Computed values

## adsorbate-free Ge(100) reconstructed p(2×2) with buckled dimers, reaction MgCp2 → Mg(C5H5)* + C5H5* (dissociative adsorption), in-plane supercell area 1.28 nm²
r2SCAN+rVV10 results
length of the new Mg-Ge bond in the product: 2.81 Å
length of the new C-Ge bond in the product: 2.05 Å